A neutral vacant Ru site (site 2 of 2) in RuMo₂Te₄ (#1) (28-site supercell) was studied in DFT (r2SCAN), where its mean outward shift of the defect site's first shell of neighbours equals -0.031 Å and its largest shift of a host atom equals 0.227 Å.
Neutral antisite Zn on the In sublattice in In₂Zn (#225) (24-site supercell) was studied in DFT (r2SCAN), where its mean outward shift of the defect site's first shell of neighbours equals -0.092 Å and its largest shift of a host atom equals 0.092 Å.
A neutral vacant S site in Ti₇As₂S₂ (#44) (33-site supercell) was studied in DFT (r2SCAN), where its mean outward shift of the defect site's first shell of neighbours equals -0.040 Å and its largest shift of a host atom equals 0.232 Å.
Within DFT (r2SCAN), neutral antisite Ti on the Nb sublattice in NbTiC (#166) (24-site supercell) is found to have a mean outward shift of the defect site's first shell of neighbours of -0.017 Å and a largest shift of a host atom of 0.022 Å.
Within DFT (r2SCAN), a neutral vacant Ti site (next to 2 C and 4 N) in CrTi₄CN₄ (#12) (30-site supercell) (remark: not the ground state) is found to have a mean outward shift of the defect site's first shell of neighbours of 0.078 Å and a largest shift of a host atom of 0.116 Å.
A neutral vacant O site in InTi₃O (#63) (30-site supercell) was studied in DFT (r2SCAN), where its mean outward shift of the defect site's first shell of neighbours equals -0.014 Å and its largest shift of a host atom equals 0.048 Å.
A neutral vacant Ba site in Ga₄InAu₃Ba₂ (#115) (30-site supercell) was studied in DFT (r2SCAN), where its mean outward shift of the defect site's first shell of neighbours equals -0.056 Å and its largest shift of a host atom equals 0.172 Å.
Within DFT (r2SCAN), neutral antisite Co on the Ag sublattice in Al₂AgCo (#225) (32-site supercell) is found to have a mean outward shift of the defect site's first shell of neighbours of -0.126 Å and a largest shift of a host atom of 0.126 Å.
Neutral antisite Si on the C sublattice (site 2 of 2) in GeSi₁₁C₂ (#8) (28-site supercell) was studied in DFT (r2SCAN), where its mean outward shift of the defect site's first shell of neighbours equals 0.291 Å and its largest shift of a host atom equals 0.345 Å.
Within DFT (r2SCAN), a neutral vacant Ga site (site 3 of 3) in Al₂Ga₂PAs₃ (#8) (32-site supercell) is found to have a mean outward shift of the defect site's first shell of neighbours of -0.072 Å and a largest shift of a host atom of 0.162 Å.
Within DFT (r2SCAN), a neutral O vacancy (site 5 of 8) in MgV4O8 (Pm) (26-atom cell) is found to have a mean outward shift of the defect site's first shell of neighbours of 0.067 Å and a largest shift of a host atom of 0.187 Å.
A neutral vacant Cu site (next to 4 Co, 6 Cu and 2 Pt) in Cu₅PtCo₂ (#65) (32-site supercell) was studied in DFT (r2SCAN), where its mean outward shift of the defect site's first shell of neighbours equals -0.028 Å and its largest shift of a host atom equals 0.059 Å.